DFT results

compound & space group & theory & result \\
\hline
KMo3O6(PO4)2 & P21/m & r2SCAN+U & n-type DOS effective mass 9.3 m₀; effective conduction band density of states (300 K) 7.1e+20 cm⁻³; energy distance to the next-lowest conduction band with the same spin orientation 0.00 eV; energy separation to the opposite-spin conduction band minimum 0.08 eV; m$_{h}$ 5.8 m₀; valence band DOS mass 7.7 m₀ \\
Am1 Cu2 F8 Na1 & I422 & r2SCAN+U & depth of the other spin channel's band edge below the valence band maximum 2.49 eV; E$_{CBM}$(opposite spin) − E$_{CBM}$ 2.81 eV \\
Ni5As & C2/m & r2SCAN meta-GGA & average partial charge on nickel by Bader partitioning 0.03 e; average partial charge on arsenic by Bader partitioning -0.17 e \\
Tl6CdCl8 & Fm-3m & r2SCAN+rVV10 & distance to the convex hull 52 meV/atom; E$_{coh}$ 2.95 eV atom⁻¹; D$_{calc}$ 5.38 g/cc; spin-orbit-corrected formation energy per atom -1.145 eV atom⁻¹ \\